Computed values

According to GGA-PBEsol, Pb substituting for Ga in Mg2Rh5GaB2 [P4/mbm] (1 in 4) has a D(E) averaged from about 0.4 eV below to about 0.4 eV above E$_F$ of 0.271 states/eV per atom.
At the r2SCAN+SOC level, WSc$_7$Si$_{16}$ [No. 9] (two solute atoms far from each other) shows a D(E) averaged from about 0.4 eV below to about 0.4 eV above E$_F$ of 0.298 states/eV per atom.
According to GGA-PBEsol, the point defect P$_{\mathrm{As}}$ in BiLa$_4$As$_2$ [No. 11] (substituted fraction x = 1/8) has a D(E) averaged from about 0.4 eV below to about 0.4 eV above E$_F$ of 0.761 states/eV per atom.
At the GGA-PBEsol level, Sb substituting for Sn in Y5Ga2Sn [Fmmm] (1 in 4) (remark: doubtful: it relaxed to a cell whose proportions differ from the given one's by over 8%) shows a D(E) averaged from about 0.4 eV below to about 0.4 eV above E$_F$ of 1.094 states/eV per atom.
According to DFT-LDA, the neutral point defect C$_{\mathrm{i}}$ in Zr$_3$MgC$_2$ [No. 194] (36-atom supercell) has a D(E) averaged from about 0.4 eV below to about 0.4 eV above E$_F$ of 0.525 states/eV per atom.
According to GGA-PBEsol, the point defect As$_{\mathrm{Si}}$ in Pd$_5$Y$_2$Si$_2$ [No. 123] (substituted fraction x = 1/8) has a D(E) averaged from about 0.4 eV below to about 0.4 eV above E$_F$ of 0.328 states/eV per atom.
At the r²SCAN level, Co11Cu3 [P-6m2] shows a D(E) averaged from about 0.4 eV below to about 0.4 eV above E$_F$ of 0.738 states/eV per atom, a spin polarization P close to the Fermi level of -64.37 % and a largest local spin magnetic moment μ$_{spin}$ of 1.815 μB.
According to AM05, the point defect Sc$_{\mathrm{Cu}}$ in CuSr$_2$O$_3$ [No. 71] (substituted fraction x = 1/5) (remark: doubtful: the average over energy may be far from the value at the Fermi level itself, and can even change the other way) has a D(E) averaged from about 0.4 eV below to about 0.4 eV above E$_F$ of 0.186 states/eV per atom.